Simulation summary

## orthorhombic SnKCl3 [No. 62]
r2SCAN+rVV10 results
E_f: -1.64 eV per atom

## BeV2O6 [I41/acd]
PBEsol results
K0: 52 GPa

## orthorhombic Fe4NiTe4 [No. 25]
r2SCAN results
E_f: -0.08 eV per atom

## tetragonal AgThAsO [No. 129]
HSE06 results
calculated band-gap energy: 0.41 eV

## triclinic Nb12Sn7O44(100) [No. 2]
r2SCAN results
surface energy per unit area: 1.15 J/m²

## tetragonal SnCaTe2(111) [No. 129]
r2SCAN+rVV10 results
surface energy per unit area: 0.41 J/m²

## Tb6HgSe4 [Cmcm]
r2SCAN+rVV10 results
remark: 4f moments left out
net magnetization: 0.00 μ_B/atom

## tetragonal Li4NaCs2SbTe2 [No. 129]
HSE06+D3 results
mean atomic volume: 26.6 Å3/atom

## monoclinic AlMg2Sr2LiN4 [No. 14]
r2SCAN results
shear modulus μ: 74 GPa
Young's modulus: 176 GPa

## orthorhombic Ru2Ni8PrLa [No. 51]
r2SCAN results
shear modulus μ: 57 GPa
Young's modulus: 150 GPa

## rhombohedral ordered Ba0.5Sr0.5Te0.5Se0.5 [No. 160]
HSE06 results
calculated minimum direct band gap: 2.96 eV
calculated SOC-corrected band gap: 2.16 eV

## hexagonal BiMn2Te [No. 187]
r2SCAN results
density ρ: 7.55 g/cm³
energy relative to competing phases: 99 meV/atom
cohesive energy of the solid: 2.98 eV per atom
Fermi-level density of states: 0.26 per eV per atom